Within optB86b-vdW, CoRb$_{3}$H$_{6}$ (space group Fm$\bar{3}$m, no. 225) (ε$_{biax}$ = +2.4% in the (111) plane) is found to have an energy at which optical absorption first reaches 10 per micrometre of 3.777 eV, a reflectance (589 nm) of 12.29 %, a refractive index at a wavelength of 589 nm of 2.079, an extinction coefficient k at 589 nm of 0.002, a refractive index at a wavelength of 193 nm of 1.329 and an extinction coefficient k at 193 nm of 0.791. Within GGA-PBEsol, Ti$_{2}$FeTe$_{4}$ (space group C2/m, no. 12) is found to have an E$_{f}$ of -0.5 eV atom⁻¹. Within HSE, AuNiSb$_{4}$ (space group P4/mmm, no. 123) is found to have a DOS within ~0.2 eV of E$_{F}$ of 0.336 states/eV per atom. Within r²SCAN, Zn$_{2}$SnCdO$_{4}$ (space group P2/m, no. 10) is found to have a lattice parameter a of 5.523 angstrom, a b lattice parameter of 3.238 angstrom, a length of lattice vector c of 5.728 angstrom, a volumetric mass density of 7.276 g/cm3, a mean nearest-neighbor separation of 2.188 angstrom and a β (conventional cell) of 108.4 deg. Zr$_{6}$O$_{2}$N (space group P$\bar{3}$1m, no. 162) was studied in SevenNet-0 (machine-learned potential), where its B$_{0}$ equals 188 GPa. Within r²SCAN, Zn$_{2}$RuTi$_{3}$ (space group P4/mmm, no. 123) is found to have a theoretical band gap of 0.0 eV. Within PET-MAD-S 1.6 (machine-learned potential), PbPdI$_{6}$ (space group R$\bar{3}$m, no. 166) (ε$_{biax}$ = +1.5% in the (0001) plane) is found to have a ΔE vs. the undeformed cell of 1.055 meV/atom and an avg. in-plane stress (+ = tension) of 0.262 GPa. Within r²SCAN, Ga$_{2}$CuPd$_{4}$Mn (space group P4/mmm, no. 123) (pressurized to 1.5 GPa) is found to have a DOS within ~0.4 eV of E$_{F}$ of 0.350 states/eV per atom and a largest local spin magnetic moment μ$_{spin}$ of 3.941 μB. Within HSE, NbCu$_{3}$S$_{4}$ (space group I$\bar{4}$2m, no. 121) is found to have a theoretical direct band gap of 1.476 eV. CrFe5Pd2 (space group I4/mmm) was studied in r²SCAN (remark: doubtful), where its softest optical mode frequency at q = 0 (negative if unstable) equals 104.5 cm-1. Within r²SCAN+D3(BJ), Ga2S2Se (space group R-3m) (on the lattice of Sc2S2Se) (remark: doubtful: the gap is so narrow that the bands may be crossed or inverted) is found to have a theoretical direct band gap of 0.585 eV. PbSrGeSe$_{4}$ (space group Ama2, no. 40) was studied in HSE, where its energy at which optical absorption first reaches 10 per micrometre equals 2.850 eV, its reflectance (589 nm) equals 24.82 %, its refractive index at a wavelength of 589 nm equals 2.986, its extinction coefficient k at 589 nm equals 0.000, its refractive index at a wavelength of 193 nm equals 2.045 and its extinction coefficient k at 193 nm equals 1.957. ordered CsMg$_{0.5}$Cd$_{0.5}$Sb$_{0.75}$As$_{0.25}$ (space group Fmm2, no. 42) (pressurized to 1 GPa) was studied in GGA-PBEsol, where its atomic volume equals 33 Å3/atom. CaSF (space group C2/m, no. 12) was studied in AM05 (remark: doubtful), where its direction-averaged hole mass m$_{h}$ (harmonic mean) equals 3.744 m_0. Within GW (G₀W₀@r²SCAN), ordered Li$_{2}$Si$_{0.5}$Ge$_{0.5}$S$_{3}$ (space group P1, no. 1) is found to have a theoretical direct band gap of 4.825 eV. Within HSE, SnLiNaTeO$_{6}$ (space group R3, no. 146) is found to have an energy at which optical absorption first reaches 10 per micrometre of 5.708 eV, a reflectance (589 nm) of 6.979 %, a refractive index at a wavelength of 589 nm of 1.718, an extinction coefficient k at 589 nm of 0.000, a refractive index at a wavelength of 193 nm of 2.001 and an extinction coefficient k at 193 nm of 0.312. MoPt3Se5Te3 (space group P3m1) was studied in SCAN+rVV10 (remark: doubtful: it includes the strain energy of another functional's geometry), where its E$_{f}$ equals -0.4 eV atom⁻¹. ordered Al$_{0.5}$Ga$_{0.5}$NbO$_{4}$ (space group Cm, no. 8) (+0.5% [001] uniaxial strain) was studied in PET-MAD-S 1.6+D3(BJ) (machine-learned potential), where its ΔE vs. the undeformed cell equals 0.201 meV/atom and its uniaxial stress (tension positive) equals 1.085 GPa. Within BLYP, Ga$_{8}$Mn$_{3}$Hf (space group P3m1, no. 156) (pressurized to 6 GPa) is found to have a net spin moment of 0.8 Bohr magnetons per atom. Within r²SCAN, KGeP (space group R3m) is found to have an E$_{f}$ of -0.4 eV atom⁻¹. Within SevenNet-l3i5 (machine-learned potential), SnInO$_{3}$ (space group P$\bar{3}$1m, no. 162) (remark: without LO-TO splitting) is found to have an ω$_{max}$(Γ) of 621 cm-1. Within WC, HfGe$_{2}$ (space group I4/mmm, no. 139) is found to have a DOS within ~0.2 eV of E$_{F}$ of 0.825 states/eV per atom and a mean magnitude of the group velocity on the Fermi surface of 4.689 10⁵ m/s. YGeTaO6 (space group P312) (-2% biaxial strain in the (0001) plane) was studied in GGA-PBEsol (remark: doubtful), where its direction-averaged hole mass m$_{h}$ (harmonic mean) equals 2.084 m_0. Ti$_{2}$ZrSeS$_{5}$ (space group Cm, no. 8) was studied in HSE12, where its theoretical direct band gap equals 1.724 eV. Within N12-SX, C$_{10}$H$_{8}$Br$_{2}$Cl$_{2}$Bi$_{2}$Pt (space group P$\bar{1}$, no. 2) is found to have a theoretical direct band gap of 0.811 eV. Cd$_{7}$STe$_{6}$ (space group R3m, no. 160) was studied in PET-OMAD-S (machine-learned potential), where its softest optical mode frequency at q = 0 (negative if unstable) equals 16.51 cm-1. TaCsF$_{6}$ (space group R$\bar{3}$, no. 148) was studied in GGA-PBEsol, where its atomic volume equals 26 Å3/atom. Within LAK, NbPd3Zn2 (space group P4/mmm) (remark: doubtful: it includes the strain energy of another functional's geometry) is found to have an E$_{f}$ of -0.4 eV atom⁻¹. Within SCAN+rVV10, BaGaSiF (space group P4/nmm) is found to have an atomic volume of 21 Å3/atom. Within GGA-PBEsol, PdKCsSi$_{2}$ (space group P3m1, no. 156) (lattice fixed to that of CsRbPdSi$_{2}$) is found to have a B$_{0}$ of 18 GPa. Within GGA-PBEsol, Mn$_{2}$KH$_{7}$ (space group Cmmm, no. 65) is found to have an atomic volume of 8 Å3/atom. Within rVV10, C$_{5}$H$_{5}$Br$_{5}$ (space group P2$_{1}$/c, no. 14) (pressurized to 8 GPa) (remark: without LO-TO splitting) is found to have an ω$_{max}$(Γ) of 3098 cm-1.